Calculated properties

| Formula | Symmetry | System | Functional | Energy given off on taking up solid CuS [eV per formula unit of CuS] | Gravimetric CuS uptake in the first step [%] | Energy given off on taking up solid Tl2S5 [eV per formula unit of Tl₂S₅] | Gravimetric Tl2S5 uptake in the first step [%] |
|---|---|---|---|---|---|---|---|
| TiS3 | P21/m | species: CuS Tl2S5, start: crystal | r²SCAN+rVV10 | 0 | 0.0 | 0.17 | 263.4 |